Simulation summary

Compound, Symmetry, Theory, Result
Tb2MgNi9Zn3B3, No. 166, DFT-r2SCAN, volume 12 Å³/atom
La5AgS8, No. 82, r²SCAN+rVV10, formation energy -2.3 eV/atom